Calculated properties

formula & space group & theory & average vibrational frequency of the antimony atoms [cm⁻¹] & average vibrational frequency of the oxygen atoms [cm⁻¹] & average vibrational frequency of the fluorine atoms [cm⁻¹] \\
\hline
SbOF3 & P212121 & r²SCAN & 239 & 476 & 318 \\